DFT results

Formula	System	Method	Remark	Result
amorphous Si3N4 with 4.3×10¹⁴ cm⁻² NH2 and 4.3×10¹⁴ cm⁻² NH	reaction [C2H3O2]* + Ru(cymene)(chd) → [C2H3O2]Ru(cymene)* + chd (Ru(cymene)(chd) = (1,3-cyclohexadiene)(p-cymene)ruthenium) at a full inhibitor layer of acetic acid (bound by AcOH + NH2* → C2H3O2* + NH3; 4.3 per nm²), surface cell area 1.16 nm², p = 10 Pa	transition-state theory on HSE06-D3(BJ)//r2SCAN+rVV10	not checked against measurements; from a constrained structure, not a true saddle; its edge-sharing tetrahedra may be unusually reactive; one patch of a glass that a learned potential made; the slab has a lower form; the true top may be higher; with estimated vibrations	base-10 logarithm of the per-site net rate in s⁻¹ at 150 °C, assuming no competing reactions -33.0; base-10 logarithm of the per-site net rate in s⁻¹ at 250 °C, assuming no competing reactions -26.8; base-10 logarithm of the per-site net rate in s⁻¹ at 350 °C, assuming no competing reactions -22.6
methylated amorphous SiO2 (a model of SiOCH), with 2.8 Si-CH3 and 1.4 OH per nm²	reaction OH* + HexSH → C6H13S* + H2O (HexSH = hexanethiol), 1.45 nm² cell, gas at 10 Pa	transition-state theory on ωB97M-V//r2SCAN+rVV10	r2SCAN+rVV10 missed its lab check on sticking probabilities; one patch of a glass that a learned potential made; the slab may have a lower form	base-10 logarithm of the per-site net rate in s⁻¹ at 150 °C, assuming no competing reactions -13.4; base-10 logarithm of the per-site net rate in s⁻¹ at 250 °C, assuming no competing reactions -11.2; base-10 logarithm of the per-site net rate in s⁻¹ at 350 °C, assuming no competing reactions -9.7; base-10 logarithm of the per-site net rate in s⁻¹ at 450 °C, assuming no competing reactions -8.5
non-crystalline Al2O3 with 7.2 surface OH groups per square nanometer	reaction [C4H10O3P]* + Mo(CO)6 → [C4H10O3P]Mo(CO)5* + CO at a full inhibitor layer of butylphosphonic acid (bound by BuPO3H2 + OH* → PC4H10O3* + H2O; 5.4 per nm²), less one molecule per cell,, surface cell area 1.11 nm², p = 10 Pa	transition-state theory on r2SCAN+rVV10	not checked against measurements; no saddle was found; one patch of a glass that a learned potential made; the products lie above the transition state; the reference layer relaxed to a lower form; the slab has a lower form; with estimated vibrations	base-10 logarithm of the per-site net rate in s⁻¹ at 150 °C, assuming no competing reactions -15.2; base-10 logarithm of the per-site net rate in s⁻¹ at 250 °C, assuming no competing reactions -12.3; base-10 logarithm of the per-site net rate in s⁻¹ at 350 °C, assuming no competing reactions -10.3
clean (0001) facet of Ru	reaction [C2H3O2]* + HfCp2Cl2 → Cl* + [C2H3O2]Hf(C5H5)2Cl* (HfCp2Cl2 = dichlorobis(cyclopentadienyl)hafnium) at a full inhibitor layer of acetic acid (bound by AcOH → C2H3O2* + ½ H2; 7.6 per nm²), surface cell area 1.57 nm², p = 10 Pa	transition-state theory on optB88-vdW//r2SCAN+rVV10	not checked against measurements; from a constrained structure, not a true saddle; the final products' energy is unknown; with estimated vibrations	base-10 logarithm of the per-site net rate in s⁻¹ at 150 °C, assuming no competing reactions -42.5; base-10 logarithm of the per-site net rate in s⁻¹ at 250 °C, assuming no competing reactions -34.8; base-10 logarithm of the per-site net rate in s⁻¹ at 350 °C, assuming no competing reactions -29.6
amorphous HfO2 with 6.7 F per nm²	reaction SiMe3(NMe2) → SiMe3* + NMe2* (SiMe3(NMe2) = (dimethylamino)trimethylsilane), 1.19 nm² cell, gas at 10 Pa	transition-state theory on optB88-vdW//r2SCAN+rVV10	r2SCAN+rVV10 missed its lab check on sticking probabilities; a lower path may exist; one patch of a glass that a learned potential made; the product can fall back, so it assumes a further step that takes 1 s; the slab has a lower form; with estimated vibrations	base-10 logarithm of the per-site net rate in s⁻¹ at 150 °C, assuming no competing reactions -5.4; base-10 logarithm of the per-site net rate in s⁻¹ at 250 °C, assuming no competing reactions -4.7; base-10 logarithm of the per-site net rate in s⁻¹ at 350 °C, assuming no competing reactions -6.4; base-10 logarithm of the per-site net rate in s⁻¹ at 450 °C, assuming no competing reactions -7.7
clean (110) facet of W	reaction HfCpCl3 → C5H4Cl3Hf* + H* (by C-H scission; HfCpCl3 = trichloro(cyclopentadienyl)hafnium) at a full inhibitor layer of acetic acid (bound by AcOH → C2H3O2* + ½ H2; 7.4 per nm²), surface cell area 1.48 nm², p = 10 Pa	transition-state theory on optB88-vdW//r2SCAN+rVV10	not checked against measurements; from a constrained structure, not a true saddle; the final products' energy is unknown; the inhibitors move aside, over an unknown barrier; with estimated vibrations	base-10 logarithm of the per-site net rate in s⁻¹ at 150 °C, assuming no competing reactions -60.5; base-10 logarithm of the per-site net rate in s⁻¹ at 250 °C, assuming no competing reactions -49.3; base-10 logarithm of the per-site net rate in s⁻¹ at 350 °C, assuming no competing reactions -41.6